Computed values

## Ti2HfN3 [I4/mmm]
PBE results
DOS near EF (about ±0.2 eV): 0.373 states/eV per atom

## InBNP [P3m1], (11-20) surface, 10.1 Å film
MACE-MPA-0 (machine-learned potential) results
surface energy: 0.49 J/m^2

## Ge3Si3N8 [Pm], C substituting for N (site 3 of 8), 1 in 16
PBE+D3 results
M_tot per cell: 1 μB
maximum site-projected spin moment: 0.241 μB

## titanium monosilicide (TiSi) [Cmmm]
LDA results
volume per atom: 13.8 A^3/atom

## AlB2P2As (11-20) surface [P3m1], t_film = 8.7 Å
PBE+D3(BJ) results
electron affinity: 4.61 eV

## VWS4 [Amm2], neutral v_{S} (next to 3 V), biaxially strained by -3% in the (10-10) plane, cell of 24 atoms
PBE+D3(BJ) results
average nearest-neighbor outward relaxation at the defect site: 0.170 Å
largest atomic shift in the host crystal: 0.468 Å

## MnVO4 [Cmmm], (100) surface, 12.6 Å film
rev-vdW-DF2 results
DOS near EF (about ±0.2 eV): 0.501 states/eV per atom
spin polarization near EF: -41.38 %
maximum site-projected spin moment: 2.587 μB

## 2H-molybdenum(IV) telluride, isolated sheet, 1L nanosheet
LDA results
remark: doubtful
conduction-band effective mass: 0.57 m_e

## Co3Al4 [Cm]
PET-OMat-S (machine-learned potential) results
ΔHf: -0.34 eV atom⁻¹

## CrTiN2 [P4/mmm], neutral V_{Cr}, 32-site supercell
rSCAN results
DOS near EF (about ±0.4 eV): 0.220 states/eV per atom
spin polarization near EF: -21.17 %
M_tot per cell: 18.78 μB
maximum site-projected spin moment: 2.661 μB

## WNbSe4 [C2/m]
PBE+D3(BJ) results
volume per atom: 20.4 A^3/atom

## InGa2Sb2Bi [P3m1]
PET-OMAD-S (machine-learned potential) results
bulk elastic modulus: 43 GPa

## trigermanium tetranitride (Ge3N4) [I-43d], neutral Ge_{i}, Ge-rich limit, 28-atom supercell
PBEsol results
E_form: 7.16 eV

## Pt3S2Se4 [P-3m1], neutral Pt_{Se} (site 2 of 2), 36-site supercell
GFN1-xTB (tight binding) results
DOS near EF (about ±0.4 eV): 0.290 states/eV per atom

## ordered InSb0.5As0.5 [P-4m2]
LAK results
volume per atom: 33.7 A^3/atom

## H4CdZnO4 [P2/m]
rev-vdW-DF2 results
volume per atom: 9.1 A^3/atom